At the r2SCAN+U+rVV10 level, monoclinic CaMn(C3H2O4)2·4H2O (C2/c, No. 15) shows an incompressibility of 33 GPa.

At the r2SCAN+rVV10 level, monoclinic HgZn2Se3 (Cc, No. 9) shows an incompressibility of 63 GPa.